First-principles data

| Formula | Space group | Case | Functional | Volume [Å³/atom] |
|---|---|---|---|---|
| orthorhombic CoSi | Pnma | biaxially strained by -1.2% in the (001) plane | r2SCAN meta-GGA | 11.2 |
| tetragonal Rb2CaCl2I2 | I4/mmm | - | r2SCAN+D3(BJ) | 37.4 |
| orthorhombic CaCu2O3 | Cmmm | - | r2SCAN meta-GGA | 11.8 |
| Ba6SnPb2Ge3 | C2 | - | DFT (PBEsol) | 35.6 |